Calculated properties

We ran optB88-vdW on ordered Sc2Se2.5S0.5 [Pm] (remark: doubtful: it includes the strain energy of another functional's geometry) and found that its energy of mixing from Sc2Se3 and Sc2S3 in the P21/m structure is 0.063 meV/atom.